Q: What does HSE06 hybrid DFT give for AlNb₃(PO₄)₆ in No. 146?
A: The computed minimum direct energy gap is 4.54 eV and the bandgap calculated with spin–orbit coupling (SOC) is 4.49 eV.